Ti3Pt2NiSi3 (P3m1) by PET-OMat-S (machine-learned potential) -> GH 75.20 GPa, isotropic Young's modulus in the Voigt–Reuss–Hill (VRH) scheme 194.9 GPa, elastic modulus C11 262.0 GPa, elastic modulus C12 109.7 GPa, elastic modulus C13 101.0 GPa, elastic modulus C33 283.1 GPa
Ni2GaS3 (Cm), Cm order by PET-OMat-S (machine-learned potential) -> GH 37.12 GPa, isotropic Young's modulus in the Voigt–Reuss–Hill (VRH) scheme 96.82 GPa, largest normal-mode wavenumber at the simulation cell's Brillouin-zone center 477.5 cm^-1, E − E(Cc ordering) -18.21 meV per atom, polycrystalline Poisson's ratio ν (Hill average) 0.304, longitudinal wave speed cL in a polycrystal 5.301 km/s
Cu3AuZn (C2/c) by PET-OMat-S (machine-learned potential) -> GH 27.67 GPa, isotropic Young's modulus in the Voigt–Reuss–Hill (VRH) scheme 77.54 GPa, polycrystalline Poisson's ratio ν (Hill average) 0.401, longitudinal wave speed cL in a polycrystal 3.889 km/s, polycrystalline shear wave velocity 1.580 km/s, Debye temperature from elastic wave velocities 223.3 K
InZrN2 (Fd-3m) by MACE-MPA-0 (machine-learned potential) -> GH 51.80 GPa, isotropic Young's modulus in the Voigt–Reuss–Hill (VRH) scheme 135.8 GPa, largest normal-mode wavenumber at the simulation cell's Brillouin-zone center 335.9 cm^-1, E − E(P4/mmm ordering) 69.79 meV per atom, polycrystalline Poisson's ratio ν (Hill average) 0.311, longitudinal wave speed cL in a polycrystal 5.003 km/s